Computed values

Cu (001)/rhombohedral perovskite-type LaAlO3 (10−14) interface
functional: r2SCAN+rVV10
remark: this method failed a lab check: a work of adhesion's change between two substrates
work of interfacial separation per unit area: 1.20 J m-2
metal–substrate work of adhesion W_a (not exceeding 2σ_metal): 1.20 J m-2
equilibrium wetting angle θ_eq: 114 deg